{"formula": "Ag_2/1T-SnS2 (monolayer)", "case": "unreacted with the surface", "xc": "GGA-PBEsol", "remark": "the same calculation in r2SCAN+rVV10 missed its lab check", "E(heaped or upright) − E(flat-lying) [eV]": 0.48}
{"formula": "pristine GaAs (110) facet", "case": "surface Ga atom (bonded to 3 As, and to N of the adsorbate; 0.3 Å below the adsorbate-free surface's top heavy atom; one of 2 alike) beside intact adsorbed Hf(NMe2)4, coverage 0.74 × 10¹⁴ cm⁻²", "xc": "HSE06 ΔSCF on r2SCAN+rVV10 geometries", "remark": "its lab check passed, but had no case like this", "XPS chemical shift of Ga 2p3/2 from the substrate component [eV]": 0.03}
{"formula": "oxidation by aqueous peracetic acid (PAA) of the Si-H bond in silicon modeled as a SiH(SiH3)F-H cluster", "case": "3 extra explicit H2O, [etchant] = 1 M, multistep oxidation pathway", "xc": "LC-ωPBE-D3(BJ)/SMD//B3LYP-D4", "remark": "this method missed its lab check", "activation free energy at 25 °C (largest rise from the reactants or any earlier minimum) [kJ/mol]": 100.1, "common logarithm of the transition-state theory (TST) rate per bond per second in 1 molar etchant at 25 °C": -4.7}
{"formula": "intermediate in the gas-phase ligand-exchange reaction WBr5 + AlH(CH3)2 → WHBr4 + Al(CH3)2Br", "case": "doublet, with both the old and the new bonds, off the path", "xc": "r2SCAN-D4//ωB97X-D3(BJ) (ωB97X-V for some structures)", "remark": "not checked against measurements; strong spin-orbit coupling is left out", "ΔH(298 K) relative to separated reactants [kJ/mol]": -155.1}
{"formula": "wurtzite gallium nitride", "sg": "P63mc", "case": "Mg–Mn defect pair (Mg_{Ga}–Mn_{Ga}), charge +1, spin 1, about Cs symmetry, nucleus: Mg with 4 N at 2.02 to 2.14 Å, part of the defect, 3.19 Å from the atom with the most spin", "xc": "r2SCAN on HSE06 geometries", "remark": "the isotropic part lacks core polarization", "²⁵Mg isotropic hyperfine coupling constant [MHz]": -0.96, "anisotropic ²⁵Mg hyperfine coupling constant b (A∥ = a + 2b) [MHz]": -0.19}
{"formula": "clean α-Al2O3(0001) surface", "case": "ordered monolayer of the carboxylic acid C12H24O2 (R-COOH → RCOO* + H*, R = undecyl, H* on a surface anion)", "xc": "BEEF-vdW on rev-vdW-DF2 geometries", "remark": "not checked against measurements; a small difference, which magnifies errors", "differential reaction energy per molecule from 2.56 to 3.41 molecules/nm² (negative = favorable) [eV]": -2.8}
{"formula": "amorphous In-Ga-Zn oxide (In:Ga:Zn = 5:1:6)", "case": "O atom (bonded to 1 In, 1 Ga and 1 Zn; to 2 In, 1 Ga and 1 Zn without the defect; 3.84 Å from the defect) at interstitial H (charge +1; as a hydroxyl; nearest metals In at 2.6 Å, Zn at 2.7 Å, In at 2.8 Å, In at 2.8 Å and Ga at 2.9 Å)", "xc": "LAK on r2SCAN geometries", "remark": "such values missed their lab check; a learned potential made the glass", "¹⁷O quadrupolar coupling constant C_Q [MHz]": 3.67}
{"formula": "clean GaP(110)", "case": "reaction Be (adatom) + Ga (top layer) → Be (top layer) + Ga (adatom) (incorporation of an adatom), 1.25 nm² cell", "xc": "r2SCAN+rVV10", "mean length of the Be atom's bonds to the host (as an adatom) [Å]": 2.33, "mean length of the Be atom's bonds to the host (in the top layer) [Å]": 2.11}
{"formula": "diffusion of the interstitial H along the coincidence interface of Si-terminated CoSi2(111) with Si-terminated 3C-SiC(111)", "case": "near-coincidence 9:13 cell, rotated through 13.9°, SiC layer under 1.5% and 1.5% in-plane strain", "xc": "GGA-PBEsol", "remark": "the same calculation in r2SCAN missed its lab check; an idealized interface", "point-defect segregation energy from bulk CoSi2 (negative if exothermic) [eV]": -0.83}
{"formula": "normal As-As bond close to the interface between Al2O3 and the As-terminated GaAs(001) surface", "case": "1.5 Å into the GaAs from interface 2, the lower As-terminated (001) face of GaAs against Al2O3, total charge 0, reaction: among the atoms of As-As + H2, a step that breaks As-As, As-H, As-H, O-Al and Al-H and forms As-H, As-H and As-H", "xc": "r²SCAN", "remark": "one path at one site in one model; a more direct path may be much lower; more than one step, with one saddle converged; r2SCAN's zero-point terms may not suit the hybrids; not checked against measurements", "ETS − E(site⁰) − E(H2, gas) [eV]": 1.03}
{"formula": "polar orthorhombic (Pca21) ZrO2 with Sr on 3.12% of the cation sites, compensating vacancies on 1.56% of the O sites and uncompensated vacancies on 3.12% of the O sites", "case": "stress-free, one quasi-random Zr31SrO61 cell, uniform polarization reversal with oxygen crossing the cation planes, through Pbcm", "xc": "r2SCAN+rVV10", "remark": "this method missed its lab check; real films switch at far lower fields", "intrinsic coercive field from the maximum slope of the switching path, forward [MV/cm]": 13.1, "ideal coercive field from the steepest point of the switching energy profile, backward [MV/cm]": 12.6}
{"formula": "Al3Ir", "sg": "P63/mmc", "case": "freestanding nanowire (growth direction [2-1-10], diameter 0.43 nm), 4 atoms/cell, cell formula Al3Ir", "xc": "r²SCAN", "remark": "magnetic here, unlike the bulk, perhaps spuriously", "mean relative bond-length change Δd/d0 on relaxing the ideal bulk-truncated structure [%]": -3.8, "maximum wire width measured from nucleus to nucleus [angstrom]": 2.6}
{"formula": "gas-phase oxidative addition of CH4 to Pt(CH3)2(CO)2 to form PtH(CH3)3(CO)2", "xc": "r2SCAN-D4//ωB97X-D3(BJ)", "remark": "the same calculation in ωB97M-V missed its lab check on transition metals' reaction enthalpies; the path may end in a higher isomer of the product", "enthalpy change of the reaction at 298 K [kJ/mol]": 134.2}
{"formula": "single Ti adatom on bare TiN(111), ending in Ti", "xc": "RPBE", "remark": "the same calculation in r2SCAN+rVV10 missed its lab check on metal adatoms; the program warned about an electronic state; the slab's magnetism may be an artefact", "E_ads (vs. isolated atom, negative = bound) [eV]": -4.193}
{"formula": "NbOI2-structured NbOI2 in the monolayer limit", "case": "εxx = εyy = +1%, geometry optimized from a polar structure", "xc": "GGA-PBEsol", "remark": "not checked against measurements", "2D stress along the M–O chain axis (+ = tension) [N/m]": 0.91, "2D stress along the halide-bridging axis, tensile taken as positive [N/m]": 0.71}
{"formula": "rupture of the Si–N linkage of Si(OH)3–NHSi(NH2)3 (a molecular model of silicon nitride) by HF and H3O⁺ acting together in water", "case": "with 3 extra water molecules treated explicitly, 1 mol L⁻¹ preassembled etchant, via an associative pathway", "xc": "ωB97M-V/C-PCM//B3LYP-D4", "remark": "this method missed its lab check", "G_rel of the reactant complex (RC) at 25 °C, with the infinitely separated reactants set to zero [kJ/mol]": -48.5, "Gibbs free energy of the first transition state (Si-F bond formation) relative to the separated reactants at 25 °C [kJ/mol]": -30.6, "free-energy difference at 25 °C (first intermediate, an adduct, minus separated reactants) [kJ/mol]": -48.0, "relative Gibbs energy of TS2 (hydrogen transfer, 25 °C, separated reactants as zero) [kJ/mol]": -14.8, "Gibbs free energy change from the separated reactants to the second intermediate, an adduct, at 25 °C [kJ/mol]": -74.3, "G(TS3, Si-N breaking) − ΣG(isolated reactants) at 25 °C [kJ/mol]": -64.4}